Simulation summary

Calculations on Zn4SnSe5 (I4/mmm) with r2SCAN yield a min. optical phonon freq. at Γ (imag. as negative) of -59.74 cm⁻¹.
Calculations on PtRuO4 (Cmmm) ((001) biaxial strain, ε∥ = +2.4%, ε⊥ = 0) with HISS (remark: doubtful: the run may have ended in a false, metastable or unconverged electronic or spin state) yield a min. optical phonon freq. at Γ (imag. as negative) of -951.1 cm⁻¹.